4H-carborundum, Ni on the Si site (NiSi), 4H polytype, charge +1, spin 1/2, on the hexagonal site of Si, about Cs symmetry by r2SCAN on HSE06 geometries → N↑ − N↓ summed over all C atoms 0.39 electrons, N↑ − N↓ summed over all Ni atoms 0.53 electrons, N↑ − N↓ summed over all Si atoms 0.08 electrons